DFT results

| compound | space group | method | remark | ω$_{max}$(Γ) [1/cm] |
|---|---|---|---|---|
| Ag$_3$AuSe$_2$ | No. 166 | PBEsol | without LO-TO splitting | 276 |
| MgIn$_2$Te$_4$ | No. 111 | PET-OMat-S (machine-learned potential) | without LO-TO splitting | 244 |